First-principles data

Calculations on GdNi4Ge [Cmmm, No. 65] with DFT (PBEsol) yield a longitudinal sound velocity vl (polycrystalline) of 5.220 km s⁻¹, an aggregate shear-wave velocity VS of 2.744 km s⁻¹ and a Debye temperature from elastic constants of 382.4 K.

With TM, we obtain for B2 ScCo (remark: doubtful: the moment doesn't fit the electron count, so bands are partly filled on this k-mesh) a theoretical gap between the highest occupied and lowest unoccupied levels of 0.000 eV.

With BEEF-vdW, we obtain for Te incorporated on the As sublattice (site 3 of 3) in InGa5PAs5 [P2, No. 3] (1 in 10) a theoretical largest energy gap near the Fermi level of 0.285 eV and a theoretical gap between the highest occupied and lowest unoccupied levels of 0.000 eV.

Calculations on a (001)-oriented surface of TaPd2 [I4/mmm, No. 139] (8.4 Å film) with hybrid DFT (HSE06) yield a mean density of states in a window of roughly ±0.2 eV centred on EF of 0.736 states/eV per atom.

Calculations on a neutral Sn vacancy in Ag4SnBi [F-43m, No. 216] (24-atom cell) with DFT (r2SCAN) yield a mean density of states in a window of roughly ±0.4 eV centred on EF of 0.335 states/eV per atom.

Calculations on cubic V4GaSe8 with DFT (r2SCAN) yield a mean density of states in a window of roughly ±0.4 eV centred on EF of 0.402 states/eV per atom, a spin polarization near the Fermi level of 20.04 % and a largest atomic spin magnetic moment of 1.359 μ_B.

Calculations on the (11-20) surface of CoNiCu2 [P-6m2] (7.4 Å film) with DFT-LDA yield a work function of 4.43 eV.

Calculations on a (100)-oriented surface of U2Co2Al [P4/mbm, No. 127] (10.5 Å film) with PET-OMat-S (machine-learned potential) yield a specific surface energy of 1.91 J/m^2.

Calculations on As incorporated on the vanadium sublattice in α-vanadium pentoxide [Pmmn, No. 59] (6.25% As) with DD-RSH-CAM yield a theoretical largest energy gap near the Fermi level of 4.314 eV and a theoretical gap between the highest occupied and lowest unoccupied levels of 4.314 eV. As measured, undoped V2O5 (Pmmn) has a band gap of 2.3 eV.

Calculations on a (11-20)-oriented film of Sc4PdZnGa2 (about 9 Å thick ({110} on the underlying cubic axes), with Sn for the outermost Ga) with DFT (PBEsol) yield a mean density of states in a window of roughly ±0.2 eV centred on EF of 0.766 states/eV per atom.

With HSEsol, we obtain for Co substituting for Au in AuCr4GaS8 [F-43m] (1 in 4) (remark: not the ground state) a total magnetization of the cell of 50.25 μ_B and a largest atomic spin magnetic moment of 2.908 μ_B.

With r2SCAN+SOC, we obtain for a neutral Sn vacancy (next to 2 Ca, 2 Mg and 8 Sn) in CaMgSn6 [P4/mmm, No. 123] (32-atom cell) a mean density of states in a window of roughly ±0.4 eV centred on EF of 0.445 states/eV per atom.

With r2SCAN+rVV10, we obtain for a (110)-oriented surface of Ta5Fe [P4/mmm, No. 123] (9.0 Å film) a specific surface energy of 2.93 J/m^2.

Calculations on W incorporated on the Nb sublattice in half-Heusler NbCoGe (1 in 8) with RS-DDH yield a theoretical largest energy gap near the Fermi level of 1.151 eV and a theoretical gap between the highest occupied and lowest unoccupied levels of 0.000 eV.

With DFT (r2SCAN), we obtain for Zn incorporated on the Fe sublattice in τ4-FeAl3Si2 [Pbcn, No. 60] (12.5% Zn) a lattice parameter a of 6.022 Å, a unit cell dimension b of 6.021 Å, a c lattice constant of 9.559 Å, an average nearest-neighbor distance at the 10-coordinate dopant site of 2.608 Å and an atomic volume change ΔΩ/Ω0 of 1.576 %.

Calculations on FeSeS [P2_13, No. 198] with HSE12 yield a theoretical minimum vertical band gap of 2.938 eV.